Computed values

According to PBEsol on r2SCAN+rVV10 geometries, Ruddlesden-Popper Ba2TiO4 (stress-free, space group Cmcm, the ideal Ruddlesden-Popper cell's axes a ≤ b) (remark: not checked against measurements; functionals give different space groups) has a mean Born effective charge of O along a of -2.96 e, a mean Born effective charge of O along b of -2.96 e and a mean Born effective charge of O along c of -2.67 e.
According to r2SCAN+rVV10, a substrate-free HfO₂ film 6 cation layers thick, cut parallel to the (100) plane of the monoclinic P21/c crystal (each surface carrying 1 added H₂O per 27 Å²) (remark: not checked against measurements) has an energy relative to the bulk monoclinic (P21/c) phase and free H2O at 0 K of 273.6 meV per cation.
At the r2SCAN meta-GGA level, an extra O atom in amorphous Ta2N (mean over cells, without zero-point energy) (remark: not checked against measurements; for H in metallic glasses such barriers are mostly above the measured ones; a learned potential made the glass) shows an activation energy of permeation (per atom, from triplet O2 gas) of -2.13 eV.
According to r2SCAN+rVV10, rutile TiO₂ with 1 Ti replaced by Y and 1 by Sb in a supercell of 8 formula units (lowest-energy configuration found, zero stress, space group C2/m, axes of the ideal rutile cell with a ≤ b) (remark: not checked against measurements; functionals disagree on whether it's polar; undoped rutile TiO2 comes out much too soft; includes local shifts around the defects) has an ionic polarization from formal charges of 0.0 μC/cm².
At the harmonic transition-state theory on optB88-vdW//rev-vdW-DF2 level, the reaction SiH3SiH2* → SiH3* + SiH2* on Si/Ti-terminated C54-TiSi2(131) (axes a < b < c) (remark: the same calculation in rev-vdW-DF2 missed its lab check on barriers; an adsorbate has partly split) shows a log10 of the forward rate constant in s⁻¹ (200 °C) of 12.0, a log10 of the forward rate constant in s⁻¹ (300 °C) of 12.1 and a log10 of the forward rate constant in s⁻¹ (400 °C) of 12.2.
According to r2SCAN-D4//ωB97X-D3(BJ), the gas-phase ion-pair formation e⁻ + InMe(OiPr) → InMe⁻ + OiPr⁺ (rearranged) + e⁻ (remark: not checked against measurements) has a thermochemical threshold energy at 0 K of 7.38 eV.
According to DLPNO-CCSD(T)/CBS//B3LYP-D4 plus ωB97M-V/SMD solvation, the aqueous reaction SiF2(OH)(CH3) + HF → CH4 + SiF3(OH) (undissociated molecules at 1 mol/L in pure water, no explicit solvent) (remark: checked against only a few measurements; the continuum hydrates HF too weakly) has a Gibbs energy of reaction at 25 °C of -113.1 kJ/mol.
According to DD-PBE0 on r2SCAN+rVV10 geometries, rutile-type TiO₂ with 2 substitutional La on the Ti sublattice and 1 vacancy on the O sublattice per 8-formula-unit cell (lowest-energy configuration found, (001) film under +2% biaxial strain, space group P1) (remark: not checked against measurements; the rutile cell is partly reconstructed) has a calculated band gap of 4.48 eV.
According to optB88-vdW//r2SCAN+rVV10, the reaction FC6H4NH2 → C6H5FN* + H* (by N-H scission, opening one of the surface's Si-O bonds) on amorphous SiO₂ with 4.1 OH/nm² (surface cell area 1.45 nm²) (remark: not checked against measurements; one patch of a glass that a learned potential made; the slab has a lower form) has a reaction energy (from the separated reactants to the adsorbed products, with the surface annealed) of -0.56 eV.
According to ωB97M-V without VV10//ωB97X-D3(BJ), gaseous AsCl2(NEt2) (name: dichloro(diethylamino)arsine) (remark: not checked against measurements) has a mean static electronic polarizability of 17.6 Å³.
According to BEEF-vdW on rescaled rev-vdW-DF2 geometries, Sb substituting for one Ti atom at a depth of 4.0 Å in Al-terminated Al₃Ti(110) (Sb displaced from the lattice site after relaxation) (remark: the same calculation in rev-vdW-DF2 missed its lab check on pure metals) has a substitution energy (Sb taken from gaseous SbH3 minus 3/2 H2, Ti returned to solid Ti) of 1.19 eV.
At the CCSD(T)//ωB97X-D3(BJ) level, the gas-phase dissociative ionization e⁻ + TeH(SMe) → Te(SMe) + H⁺ + 2 e⁻ (remark: not checked against measurements) shows a thermochemical threshold energy at 0 K of 16.15 eV.
At the DFT-LDA level, monoclinic (P21/c) Hf0.5Zr0.5O2 with Be on 9.38% of the cation sites and compensating vacancies on 4.69% of the O sites (stress-free, one quasi-random Zr15Hf14Be3O61 cell) (remark: not checked against measurements) shows a mean optical permittivity of 4.86.
According to transition-state theory on rev-vdW-DF2//r2SCAN+rVV10, the reaction O-H* + HfCp2Me2 → O-Hf(C5H5)2Me* + CH4 (HfCp2Me2 = bis(cyclopentadienyl)dimethylhafnium) on amorphous Al₂O₃ with 7.2 OH/nm² (at a gas pressure of 10 Pa, in a 1.11 nm² simulation cell) (remark: this method missed its lab check on sticking probabilities; one patch of a glass that a learned potential made; the slab has a lower form) has a log10 of the reverse rate constant in s⁻¹ (250 °C) of -7.7 and a log10 of the reaction probability per collision (250 °C) of -1.3.
At the r2SCAN+rVV10 level, SiMe2(NMe2)2 adsorbed on bare Ni(111) (1.20 intact molecules per nm²) shows a deformation energy of the surface of 0.34 eV, a deformation energy of the adsorbate of 0.64 eV, an interaction energy of the deformed adsorbate and surface of -2.54 eV and a nonlocal dispersion term of the adsorption energy of -0.93 eV.
At the HSE06-D3//r2SCAN+rVV10 level, adsorbed HfCl₄ on 4H-SiC(0001):H with every surface Si site bearing one H (1.02 intact molecules per nm²) (remark: not checked against measurements) shows an adsorption energy (negative if bound) of -0.53 eV.
According to B3LYP-D4/C-PCM with no outer waters, [RuF(H₂O)₅]⁺ in aqueous solution (oct., spin mult. 1) has a O-H bond length of the most positive H of 0.971 Å, a zero-point energy of 333.1 kJ/mol and a coordination number of Ru of 6.
According to HSE06 ΔSCF on r2SCAN geometries, a Ga atom (neighbours O at 1.80, 1.80, 1.88 and 1.91 Å; nearest metal Zn at 2.97 Å; 2.62 Å from the defect) at an O vacancy (charge +2; the missing O was bonded to 2 In and 1 Ga; nearest metals In at 2.1 Å, In at 2.5 Å, Ga at 2.6 Å, Ga at 3.2 Å and Zn at 3.6 Å) in underdense amorphous InGaZnO₄ of density 5.53 g/cm³ (remark: not checked against measurements; a learned potential made the glass; includes a lasting rearrangement of the glass; without the cell's charged background, about 0.2 eV higher per unit of positive charge) has a core-level Ga 2p binding-energy shift (relative to its element's mean in the defect-free film) of 0.11 eV.
At the RPBE//rev-vdW-DF2 level, TaBr₄ adsorbed on the (110) facet of Al₃Ta with Al as the terminating layer (remark: the same calculation in rev-vdW-DF2 missed its lab check) shows an adsorption energy (negative if bound) of -1.93 eV and a formation energy (against Ta(s), HBr(g) and H2(g)) of -4.38 eV.
According to harmonic transition-state theory on r2SCAN+rVV10//rev-vdW-DF2, the reaction W(CH₃)Cl₄* + H* → WCl₄* + CH₄* on the W(110) surface (remark: the same calculation in rev-vdW-DF2 missed its lab check on barriers; the path may rise further; only an estimate, as no saddle converged) has a log10 of the forward rate constant in s⁻¹ (200 °C, per site at unit coverages) of -2.8, a log10 of the forward rate constant in s⁻¹ (300 °C, per site at unit coverages) of 0.0, a log10 of the forward rate constant in s⁻¹ (400 °C, per site at unit coverages) of 2.0 and a log10 of the backward rate constant in s⁻¹ (300 °C, per site at unit coverages) of 0.7.
According to detailed balance with unit sticking on rev-vdW-DF2, SiCl₃CH₃ on Ni/Si-terminated NiSi(111) (remark: this method missed its lab check on binding energies) has a log10 of the desorption rate constant in s⁻¹ (200 °C) of 11.9, a log10 of the desorption rate constant in s⁻¹ (300 °C) of 12.5 and a log10 of the desorption rate constant in s⁻¹ (400 °C) of 13.0.
At the r2SCAN+rVV10//rev-vdW-DF2 level, Al(C₂H₅)F₂* dissociation into AlF₂* and C₂H₅* on the Al/Co-terminated CoAl(110) surface (remark: the same calculation in rev-vdW-DF2 missed its lab check; an earlier saddle may be higher; no saddle was found on the path; the slab's lower magnetic state isn't used; the top lies below the separated reactants or products) shows an energy of the proposed path's top above the adsorbed reactant of -0.06 eV and an energy of the proposed path's top relative to the gas-phase reactant of -2.01 eV.
At the PBE0-D3(BJ)/SMD//B3LYP-D4 level, H₃PO₄-promoted Si–N hydrolysis of SiH(NH₂)₂-NHSiH₃ (H-rich nitride/polysilazane cluster model) in water (microsolvated by 3 extra waters, 1 mol/L etchant, associative route) (remark: this method missed its lab check; the change with temperature is unreliable; probably overstates the barrier, as another protonated group would leave first; ωB97M-V's Si-N barriers are far below those from measured etch rates) shows a log10 of the Eyring rate per bond in s⁻¹ (80 °C, 1 mol/L of etchant) of 3.6 and a log10 of the Eyring rate per bond in s⁻¹ (160 °C, 1 mol/L of etchant) of 5.2.
At the a collision-limit estimate on ωB97M(2)//PBE0-D3(BJ) level, the gas-phase reaction WI → W + I (remark: not checked against measurements; a ground state's spin is unsure) shows a log10 of an upper bound on the high-pressure rate constant in s⁻¹ (200 °C) of -17.8, a log10 of an upper bound on the high-pressure rate constant in s⁻¹ (300 °C) of -12.2 and a log10 of an upper bound on the high-pressure rate constant in s⁻¹ (400 °C) of -8.3.